Calculated properties

Formula & Space group & Case & Functional & Remark & Result \\
\hline
Zr₂Ir₃Cd₂ & R-3m, #166 & +2.4% uniaxial deformation along [1-100] & HSE & - & electronic density of states near the Fermi level (within about 0.2 eV) 0.407 states/eV per atom; energy relative to the unstrained structure 5.396 meV/atom; applied uniaxial stress (σ > 0 for tension) 3.638 GPa \\
SrLaInSn & F-43m, #216 & - & GGA-PBEsol & - & electronic density of states near the Fermi level (within about 0.2 eV) 0.668 states/eV per atom; Fermi velocity averaged over the Fermi surface 5.367 10⁵ m/s; Hill-averaged shear modulus G_H 18.97 GPa; E_Hill 49.78 GPa; C11 53.27 GPa; C12 39.60 GPa \\
ZrRhPdAl & I-4m2 & - & r2SCAN+SOC & - & electronic density of states near the Fermi level (within about 0.2 eV) 0.338 states/eV per atom; Fermi velocity averaged over the Fermi surface 2.857 10⁵ m/s \\
CuNi₄AlP & P4/mmm, #123 & in the PdNi₄AlP lattice & rVV10 & - & electronic density of states near the Fermi level (within about 0.2 eV) 0.470 states/eV per atom \\
LaAgAs & P6₃/mmc, #194 & - & r²SCAN & - & electronic density of states near the Fermi level (within about 0.2 eV) 0.880 states/eV per atom \\
Pt₂Ni₂CuRu₃ & Fmmm, #69 & +1% (001) biaxial strain & r²SCAN & - & electronic density of states near the Fermi level (within about 0.2 eV) 1.510 states/eV per atom; energy relative to the unstrained structure 2.575 meV/atom; average in-plane normal stress (+ tensile, − compressive) 2.939 GPa \\
CoCu₇ & Fm-3m, #225 & - & PBEsol+SOC & not the ground state & electronic density of states near the Fermi level (within about 0.2 eV) 0.648 states/eV per atom; largest atomic spin magnetic moment 0.982 μB; maximum absolute site-resolved orbital moment m_orb 0.100 μB \\
CrSnO₂ & P6₃/mmc, #194 & -0.75% (11-20) biaxial strain & HSE & - & electronic density of states near the Fermi level (within about 0.2 eV) 0.082 states/eV per atom; spin polarization near E_F 1.90 %; largest atomic spin magnetic moment 2.652 μB; energy relative to the unstrained structure 0.850 meV/atom; average in-plane normal stress (+ tensile, − compressive) -1.892 GPa \\
Hf₂Pt₃Al & R-3m, #166 & - & AM05 & - & electronic density of states near the Fermi level (within about 0.2 eV) 0.884 states/eV per atom \\
InGa2PSb2 & P3m1 & - & GGA-PBEsol & - & electronic density of states near the Fermi level (within about 0.2 eV) 0.091 states/eV per atom \\
TiBiS₂ & P-6m2, #187 & strained +5.4% in shear between [11-20] and [0001] & LDA & - & electronic density of states near the Fermi level (within about 0.2 eV) 0.696 states/eV per atom; Fermi velocity averaged over the Fermi surface 4.266 10⁵ m/s; largest atomic spin magnetic moment 0.000 μB; energy relative to the unstrained structure 1.389 meV/atom; shearing stress (τ) 0.427 GPa \\
MoTiSiGe₃ & C2, #5 & - & GGA-PBEsol & - & electronic density of states near the Fermi level (within about 0.2 eV) 0.497 states/eV per atom; Hill-averaged shear modulus G_H 99.50 GPa; E_Hill 246.0 GPa; isotropic Poisson ratio (VRH) 0.236; longitudinal wave velocity of the polycrystalline aggregate 6.279 km s⁻¹; isotropic aggregate V_S 3.689 km s⁻¹ \\
La₂CoRh₂Ni & C2/m, #12 & +0.8% uniaxial deformation along [010] & r²SCAN & - & electronic density of states near the Fermi level (within about 0.2 eV) 0.712 states/eV per atom; energy relative to the unstrained structure 0.328 meV/atom; applied uniaxial stress (σ > 0 for tension) 0.828 GPa \\
TiNi2Pb & Fm-3m & on the lattice of TiNi2Sn & r²SCAN & - & electronic density of states near the Fermi level (within about 0.2 eV) 0.571 states/eV per atom; Fermi velocity averaged over the Fermi surface 3.566 10⁵ m/s; largest atomic spin magnetic moment 0.000 μB \\
MgLaSn₂ & P4/mmm, #123 & - & SCAN & - & electronic density of states near the Fermi level (within about 0.2 eV) 0.512 states/eV per atom \\
RhZn₂Al & I-4m2, #119 & - & TM & - & electronic density of states near the Fermi level (within about 0.2 eV) 0.331 states/eV per atom; Fermi velocity averaged over the Fermi surface 5.897 10⁵ m/s \\
β1-trinickel silicide & - & - & HSE & - & electronic density of states near the Fermi level (within about 0.2 eV) 0.329 states/eV per atom; Fermi velocity averaged over the Fermi surface 1.933 10⁵ m/s \\
ScAgCuIn & F-43m, #216 & - & OFR2 & - & electronic density of states near the Fermi level (within about 0.2 eV) 0.379 states/eV per atom; Fermi velocity averaged over the Fermi surface 6.271 10⁵ m/s \\
LaAg₄Al₂ & I4/mmm, #139 & - & WC & - & electronic density of states near the Fermi level (within about 0.2 eV) 0.418 states/eV per atom \\
Cd2ScPd2 & C2/m & - & rev-vdW-DF2 & - & electronic density of states near the Fermi level (within about 0.2 eV) 0.485 states/eV per atom \\
HfRu₂B₂ & I4/mmm, #139 & - & HISS+SOC & doubtful: this method may have relaxed the cell to another structure than the given one & electronic density of states near the Fermi level (within about 0.2 eV) 0.277 states/eV per atom \\
HfNiPtPd & Pmmm, #47 & - & r²SCAN & - & electronic density of states near the Fermi level (within about 0.2 eV) 0.184 states/eV per atom; Fermi velocity averaged over the Fermi surface 3.347 10⁵ m/s; polarization-averaged intraband plasma energy 2.531 eV; (ρλ)_avg over directions 54.49 10⁻¹⁶ Ω m² \\
TiMoN₂ & I4₁/amd, #141 & - & GGA-PBEsol & - & electronic density of states near the Fermi level (within about 0.2 eV) 0.589 states/eV per atom \\
Ti₂ZnAl & I4/mmm, #139 & - & r²SCAN & - & electronic density of states near the Fermi level (within about 0.2 eV) 0.885 states/eV per atom; Fermi velocity averaged over the Fermi surface 3.354 10⁵ m/s; polarization-averaged intraband plasma energy 4.317 eV; basal-plane Drude plasma energy ħω_p 4.647 eV; c-axis unscreened plasma energy 3.567 eV; (ρλ)_avg over directions 9.809 10⁻¹⁶ Ω m² \\